DFT results

tetragonal Sn$_{2}$LaKSe$_{6}$ (P4/mmm, #123), fixed KLaSn$_{2}$S$_{6}$ cell by PBEsol (remark: doubtful) => DOS within ~0.2 eV of E$_{F}$ 0.202 states/eV per atom
trigonal PtTiSe$_{4}$ (P-3m1, #164), under biaxial strain of -2% in the (0001) plane by rev-vdW-DF2 => DOS within ~0.2 eV of E$_{F}$ 0.284 states/eV per atom, energy relative to the unstrained structure 7.611 meV atom⁻¹, ⟨σ$_{∥}$⟩ (tension positive) -2.806 GPa
orthorhombic Zn$_{2}$La (Imma, #74), +1.6% biaxial (001) strain at constant perpendicular cell length by AM05 => DOS within ~0.2 eV of E$_{F}$ 0.845 states/eV per atom
MgLi6Zn (P4/mmm), on the lattice of MgAg6Zn by r2SCAN => DOS within ~0.2 eV of E$_{F}$ 0.372 states/eV per atom
orthorhombic AlCu$_{2}$Co$_{2}$ (Imm2, #44), uniaxially strained by -1% along [100] by PBEsol => DOS within ~0.2 eV of E$_{F}$ 0.650 states/eV per atom, spin polarization P close to the Fermi level -40.82 %, maximum site-projected spin moment 1.585 Bohr magnetons, energy relative to the unstrained structure 0.659 meV atom⁻¹
tetragonal V$_{2}$O$_{5}$ (I4/mmm, #139) by r2SCAN => DOS within ~0.2 eV of E$_{F}$ 0.218 states/eV per atom
orthorhombic WNbCO (Pmma, #51), fixed NbWCN cell by PBEsol => DOS within ~0.2 eV of E$_{F}$ 0.474 states/eV per atom
Mn2RuCoGe2 (P-6m2) by r2SCAN => DOS within ~0.2 eV of E$_{F}$ 0.559 states/eV per atom, spin polarization P close to the Fermi level 3.54 %, maximum site-projected spin moment 3.419 Bohr magnetons
orthorhombic Mo$_{2}$Ti (Fmmm, #69), under biaxial strain of +0.5% in the (010) plane by PBEsol => DOS within ~0.2 eV of E$_{F}$ 1.045 states/eV per atom, mean Fermi velocity ⟨v$_{F}$⟩ 4.617 10⁵ m/s, energy relative to the unstrained structure 0.647 meV atom⁻¹, ⟨σ$_{∥}$⟩ (tension positive) 1.631 GPa
Hf3Zr (Pmm2) by LDA => DOS within ~0.2 eV of E$_{F}$ 0.830 states/eV per atom, mean Fermi velocity ⟨v$_{F}$⟩ 3.200 10⁵ m/s
tetragonal Sn$_{2}$Ti$_{2}$Ca (P4/nmm, #129) by SCAN (remark: doubtful) => DOS within ~0.2 eV of E$_{F}$ 0.956 states/eV per atom, spin polarization P close to the Fermi level 74.54 %
TaWCo6 (P4/mmm) by PBEsol => DOS within ~0.2 eV of E$_{F}$ 0.896 states/eV per atom
ZrHf2NbN4 (Cmmm), -2.4% uniaxial strain along [010] by PBE => DOS within ~0.2 eV of E$_{F}$ 0.361 states/eV per atom, energy relative to the unstrained structure 12.40 meV atom⁻¹, stress along the uniaxial loading direction (positive for tension) -15.23 GPa
hexagonal PtLaSb (P-6m2, #187) by PBEsol => DOS within ~0.2 eV of E$_{F}$ 0.449 states/eV per atom, mean Fermi velocity ⟨v$_{F}$⟩ 3.769 10⁵ m/s, Hill-averaged shear modulus G$_{H}$ 32.13 GPa, polycrystalline Young's modulus (Hill) 86.80 GPa, elastic modulus C$_{11}$ 179.9 GPa, elastic modulus C$_{12}$ 135.6 GPa
rhombohedral ordered In$_{0.5}$Al$_{0.5}$Te (R-3m, #166), uniaxially strained by +1.2% along [11-20] by PBE => DOS within ~0.2 eV of E$_{F}$ 0.186 states/eV per atom, mean Fermi velocity ⟨v$_{F}$⟩ 6.811 10⁵ m/s, energy relative to the unstrained structure 0.498 meV atom⁻¹, stress along the uniaxial loading direction (positive for tension) 0.485 GPa
trigonal WNbSe$_{3}$Te (P3m1, #156), under biaxial strain of +0.75% in the (0001) plane by LDA => DOS within ~0.2 eV of E$_{F}$ 0.623 states/eV per atom